We ran r2SCAN on La3W2N7 (space group I4/mmm) and found that its theoretical density is 8.90 g/cm^3, its E_hull (compound itself excluded from the hull) is 65 meV/atom, its cohesive energy per atom is 6.37 eV/atom and its density of states at the Fermi energy is 0.14 per eV per atom.
When CoAl2 (space group Fd-3m) is calculated with r2SCAN, the theoretical density is 4.79 g/cm^3, the E_hull (compound itself excluded from the hull) is 45 meV/atom, the cohesive energy per atom is 4.36 eV/atom and the density of states at the Fermi energy is 0.50 per eV per atom.
We ran r2SCAN on LiVO2F2 (space group P21/c) and found that its theoretical density is 3.43 g/cm^3, its E_hull (compound itself excluded from the hull) is -4 meV/atom and its cohesive energy per atom is 5.12 eV/atom.
We ran r2SCAN on Al2CO (space group Pmc21) and found that its theoretical density is 3.07 g/cm^3, its E_hull (compound itself excluded from the hull) is 74 meV/atom and its cohesive energy per atom is 5.84 eV/atom. Measurements on Al2CO (wurtzite, P63mc) find a density of 3.09 g/cm³ (X-ray density).
When ZrPt (space group Pnma) is calculated with r2SCAN, the theoretical density is 12.43 g/cm^3, the E_hull (compound itself excluded from the hull) is 16 meV/atom, the cohesive energy per atom is 6.88 eV/atom and the density of states at the Fermi energy is 0.65 per eV per atom.
When RbPbLu4Te4 (space group R-3m) is calculated with r2SCAN, the theoretical density is 7.90 g/cm^3, the E_hull (compound itself excluded from the hull) is 23 meV/atom, the cohesive energy per atom is 4.28 eV/atom and the density of states at the Fermi energy is 0.28 per eV per atom.
We ran r2SCAN on Mn2TiSi (space group Fm-3m) and found that its theoretical density is 6.49 g/cm^3, its E_hull (compound itself excluded from the hull) is 90 meV/atom, its cohesive energy per atom is 4.36 eV/atom and its density of states at the Fermi energy is 0.64 per eV per atom.
When Ba2MnSb2O (space group I-4m2) is calculated with r2SCAN, the theoretical density is 5.52 g/cm^3, the E_hull (compound itself excluded from the hull) is 156 meV/atom, the cohesive energy per atom is 3.90 eV/atom and the density of states at the Fermi energy is 0.09 per eV per atom.
When AuBrF (space group C2/m) is calculated with rev-vdW-DF2, the theoretical density is 7.33 g/cm^3.
We ran r2SCAN+rVV10 on MgMn4Te5 (space group I-4) and found that its theoretical density is 4.66 g/cm^3, its E_hull (compound itself excluded from the hull) is 19 meV/atom and its cohesive energy per atom is 3.45 eV/atom.
We ran r2SCAN on B2S3 (space group Cc) and found that its theoretical density is 2.77 g/cm^3 and its cohesive energy per atom is 4.64 eV/atom. Measurements on B2S3 (amorphous) find a density of 1.55 g/cm³ (298 K). Measurements on B2S3 (phase not stated) find a cohesive energy of 4.4 eV per atom (heats of formation).
When NaBH4 (space group Cmc2_1) is calculated with PBE, the theoretical density is 0.98 g/cm^3, the E_hull (compound itself excluded from the hull) is 7 meV/atom and the cohesive energy per atom is 3.06 eV/atom. Measurements on NaBH4 (phase not stated) find a density of 1.07 g/cm³ (298 K, cubic crystals).
When YFeC (space group P4/nmm) is calculated with PBE, the theoretical density is 5.85 g/cm^3, the E_hull (compound itself excluded from the hull) is -9 meV/atom, the cohesive energy per atom is 5.89 eV/atom and the density of states at the Fermi energy is 0.86 per eV per atom.
When RbTlPb2F6 (space group Pmc2_1) is calculated with r2SCAN+rVV10, the theoretical density is 7.13 g/cm^3, the E_hull (compound itself excluded from the hull) is 17 meV/atom and the cohesive energy per atom is 3.97 eV/atom.
When Cu2TcOCl4 (space group C2/m) is calculated with r2SCAN+rVV10, the theoretical density is 4.06 g/cm^3, the E_hull (compound itself excluded from the hull) is 81 meV/atom, the cohesive energy per atom is 3.76 eV/atom and the density of states at the Fermi energy is 0.54 per eV per atom.
When Cs2CdTiTe4 (space group I-42m) is calculated with r2SCAN, the theoretical density is 4.95 g/cm^3, the E_hull (compound itself excluded from the hull) is 45 meV/atom and the cohesive energy per atom is 3.00 eV/atom.
We ran r2SCAN on Mg3VO4 (space group R-3m) and found that its theoretical density is 4.14 g/cm^3, its E_hull (compound itself excluded from the hull) is 6 meV/atom and its cohesive energy per atom is 5.43 eV/atom.
When Li2MgO2 (space group Fdd2) is calculated with r2SCAN, the theoretical density is 2.36 g/cm^3, the E_hull (compound itself excluded from the hull) is 114 meV/atom and the cohesive energy per atom is 4.37 eV/atom.
We ran r2SCAN+rVV10 on half-Heusler NaZnAs and found that its theoretical density is 4.71 g/cm^3, its E_hull (compound itself excluded from the hull) is 174 meV/atom and its cohesive energy per atom is 2.32 eV/atom.
When CsFeNiAs2 (space group Pmma) is calculated with r2SCAN, the theoretical density is 5.59 g/cm^3, the E_hull (compound itself excluded from the hull) is -3 meV/atom, the cohesive energy per atom is 3.58 eV/atom and the density of states at the Fermi energy is 0.29 per eV per atom.
When Cs4NaI3 (space group Pm-3m) is calculated with PBE, the theoretical density is 3.02 g/cm^3 and the cohesive energy per atom is 2.10 eV/atom.
We ran PBE on ScFe2Co (space group R-3m) and found that its theoretical density is 6.52 g/cm^3, its E_hull (compound itself excluded from the hull) is 41 meV/atom, its cohesive energy per atom is 4.95 eV/atom and its density of states at the Fermi energy is 0.92 per eV per atom.
We ran r2SCAN on U2BN (space group R-3m) and found that its theoretical density is 14.79 g/cm^3, its E_hull (compound itself excluded from the hull) is 105 meV/atom, its cohesive energy per atom is 6.35 eV/atom and its density of states at the Fermi energy is 1.04 per eV per atom.
We ran r2SCAN+rVV10 on GdCBr (space group C2/m) and found that its theoretical density is 6.24 g/cm^3, its E_hull (compound itself excluded from the hull) is -24 meV/atom, its cohesive energy per atom is 5.76 eV/atom and its density of states at the Fermi energy is 0.28 per eV per atom.
When YGe (space group Pnma) is calculated with PBE, the theoretical density is 5.86 g/cm^3, the E_hull (compound itself excluded from the hull) is -37 meV/atom, the cohesive energy per atom is 4.86 eV/atom and the density of states at the Fermi energy is 0.46 per eV per atom.
We ran r2SCAN+U on CrO2 (space group P4_12_12) and found that its theoretical density is 3.05 g/cm^3, its E_hull (compound itself excluded from the hull) is 281 meV/atom and its density of states at the Fermi energy is 0.09 per eV per atom. Experimentally, CrO2 (P42/mnm) has a density of 4.8 g/cm³ (powder).
We ran r2SCAN on ZnGaTiN3 (space group R3m) and found that its theoretical density is 5.73 g/cm^3, its E_hull (compound itself excluded from the hull) is 54 meV/atom and its cohesive energy per atom is 4.77 eV/atom.
We ran r2SCAN on KAlC (space group P6_3/mmc) and found that its theoretical density is 2.37 g/cm^3 and its cohesive energy per atom is 3.79 eV/atom.
When YMn3O5 (space group P21/m) is calculated with r2SCAN, the theoretical density is 5.50 g/cm^3 and the cohesive energy per atom is 5.61 eV/atom.
We ran r2SCAN+U on MgFe3O2(PO4)2 (space group P21/c) and found that its theoretical density is 3.87 g/cm^3 and its E_hull (compound itself excluded from the hull) is 13 meV/atom.
We ran r2SCAN on CaBi3 (space group Fm-3m) and found that its theoretical density is 8.76 g/cm^3, its E_hull (compound itself excluded from the hull) is 243 meV/atom, its cohesive energy per atom is 2.46 eV/atom and its density of states at the Fermi energy is 0.54 per eV per atom.
When Ca2YGe2Si2 (space group P4_2/nmc) is calculated with r2SCAN, the theoretical density is 3.97 g/cm^3, the cohesive energy per atom is 4.27 eV/atom and the density of states at the Fermi energy is 0.52 per eV per atom.